Simulation summary

1. In₄PAsBiSb [Pm, #6]: PET-OMAD-S (machine-learned potential) polycrystalline transverse sound velocity 1.782 km s⁻¹, Debye temperature ΘD from the average sound velocity 188.7 K
2. ordered Hf₂.₅Zr₀.₅Co [Cm, #8]: SevenNet-l3i5 (machine-learned potential) polycrystalline transverse sound velocity 1.412 km s⁻¹, Debye temperature ΘD from the average sound velocity 177.4 K
3. V4Pd3AuNi16 [P-43m]: PET-OMat-S (machine-learned potential) polycrystalline transverse sound velocity 3.179 km s⁻¹, Debye temperature ΘD from the average sound velocity 461.0 K
4. InGa₂BNP₃ [P1, #1]: MACE-MPA-0 (machine-learned potential) polycrystalline transverse sound velocity 2.716 km s⁻¹, Debye temperature ΘD from the average sound velocity 352.2 K
5. Al4SnGeTe2 [I-4]: DFT-r2SCAN polycrystalline transverse sound velocity 2.690 km s⁻¹, Debye temperature ΘD from the average sound velocity 291.3 K
6. NaLa₂TlSe₂S₂ [P2/m, #10]: PET-OMat-S (machine-learned potential) polycrystalline transverse sound velocity 1.955 km s⁻¹, Debye temperature ΘD from the average sound velocity 208.7 K
7. Hf₂Zr₅TiC₄N₄ [C2/m, #12]: PET-OMat-S (machine-learned potential) polycrystalline transverse sound velocity 4.306 km s⁻¹, Debye temperature ΘD from the average sound velocity 616.9 K
8. Ti₈Fe₆IrRh [I4/mmm, #139]: PET-OMat-S (machine-learned potential) polycrystalline transverse sound velocity 3.003 km s⁻¹, Debye temperature ΘD from the average sound velocity 421.3 K